Calculated properties

[DFT (LDA)] Mo2N (molybdenum nitride) (space group No. 162) (remark: doubtful: it includes the strain energy of another functional's geometry): formation enthalpy = -0.59 eV atom⁻¹ [experiment: Mo2N (phase not stated): formation enthalpy = -19.5 kcal/mol (298 K)]
[DFT-PBE] Ba2LaTaO6 (barium lanthanum tantalum oxide) (space group No. 123) (remark: doubtful: it includes the strain energy of another functional's geometry): formation enthalpy = -2.81 eV atom⁻¹
[optB88-vdW] In-Sn compound In5Sn (space group No. 155) (remark: doubtful: it includes the strain energy of another functional's geometry): formation enthalpy = 0.02 eV atom⁻¹
[SCAN] LiSi2N3 (space group No. 36) (remark: doubtful: it includes the strain energy of another functional's geometry): formation enthalpy = -1.29 eV atom⁻¹
[DFT-r2SCAN] ReMoO6 (space group Cmmm): formation enthalpy = -1.86 eV atom⁻¹
[DFT-PBE] Cs2AuMnCl6 (cesium gold manganese chloride) (space group No. 164): formation enthalpy = -1.24 eV atom⁻¹
[rVV10] Pt-Au-Sn compound PtAu3Sn4 (space group No. 10) (remark: doubtful: it includes the strain energy of another functional's geometry): formation enthalpy = -0.21 eV atom⁻¹
[SevenNet-0 (machine-learned potential)] Gd3TiC (gadolinium titanium carbide) (space group No. 221): formation enthalpy = 0.06 eV atom⁻¹
[SevenNet-0 (machine-learned potential)] B2 TiZn (space group No. 221): formation enthalpy = -0.23 eV atom⁻¹
[MACE-MPA-0 (machine-learned potential)] WSiC2 (space group No. 115): formation enthalpy = 0.23 eV atom⁻¹
[PW91] SrCaHfTaO6 (space group No. 82) (remark: doubtful: it includes the strain energy of another functional's geometry): formation enthalpy = -3.09 eV atom⁻¹
[DFT-r2SCAN] K2Na2OCl2 (space group No. 139) (remark: doubtful: it includes the strain energy of another functional's geometry): formation enthalpy = -1.68 eV atom⁻¹
[DFT-PBEsol] As6SSe4Te4, 2D sheet: formation enthalpy = -0.07 eV atom⁻¹
[DFT-PBE] InAlAsBi (space group No. 25): formation enthalpy = -0.11 eV atom⁻¹
[PET-OMat-S (machine-learned potential)] Si2GeSn (space group No. 160): formation enthalpy = 0.13 eV atom⁻¹
[RPBE] Co4GeSi (space group No. 187) (remark: doubtful: it includes the strain energy of another functional's geometry): formation enthalpy = -0.18 eV atom⁻¹
[DFT-PBE] Hf3SiO8 (space group No. 65) (remark: doubtful: it includes the strain energy of another functional's geometry): formation enthalpy = -3.10 eV atom⁻¹
[DFT (LDA)] AsPTe3 (space group No. 12) (remark: doubtful: it includes the strain energy of another functional's geometry): formation enthalpy = 0.06 eV atom⁻¹
[MACE-MPA-0+D3(BJ) (machine-learned potential)] Ba2ZrTiO6 (barium zirconium titanium oxide) (space group No. 99): formation enthalpy = -3.37 eV atom⁻¹
[SevenNet-l3i5 (machine-learned potential)] HfTiTe4 (hafnium titanium telluride) (space group No. 164) (remark: doubtful: it includes the strain energy of another functional's geometry): formation enthalpy = -0.76 eV atom⁻¹
[DFT-PBEsol] HfSnO4 (hafnium tin oxide) (space group No. 14) (remark: doubtful: it includes the strain energy of another functional's geometry): formation enthalpy = -2.67 eV atom⁻¹
[MACE-MPA-0 (machine-learned potential)] Pb3Si5 (space group Amm2): formation enthalpy = 0.34 eV atom⁻¹
[DFT-PBE] Mg2Zn3S4Se (space group No. 160): formation enthalpy = -1.02 eV atom⁻¹
[DFT-PBEsol] TiVO4 (titanium vanadium oxide) (space group No. 119): formation enthalpy = -2.77 eV atom⁻¹
[DFT-PBEsol] AgMnF4 (silver manganese fluoride) (space group No. 215): formation enthalpy = -1.57 eV atom⁻¹
[DFT-PBEsol] cubic TiAl3: formation enthalpy = -0.38 eV atom⁻¹ [experiment: TiAl3 (I4/mmm): formation enthalpy = -145.6 kJ/mol (300 K)]
[PET-OMat-S+D3(BJ) (machine-learned potential)] Sc2In2GaN5 (scandium indium gallium nitride) (space group No. 8): formation enthalpy = -0.78 eV atom⁻¹
[DFT-r2SCAN] CaAgAs (calcium silver arsenide) (space group No. 194) (remark: doubtful: it includes the strain energy of another functional's geometry): formation enthalpy = -0.86 eV atom⁻¹
[PET-MAD-S 1.6 (machine-learned potential)] W-Mo compound WMo (space group No. 74), initial structure: Imma: formation enthalpy = -0.01 eV atom⁻¹
[DFT-PBEsol] CaMgS2 (space group P4/mmm): formation enthalpy = -1.79 eV atom⁻¹
[DFT-PBE] CaSrAl7Ge (calcium strontium aluminum germanide) (space group No. 99): formation enthalpy = -0.23 eV atom⁻¹
[vdW-DF-cx] TiTaNi2Si4 (space group P2/m) (remark: doubtful: it includes the strain energy of another functional's geometry): formation enthalpy = -0.46 eV atom⁻¹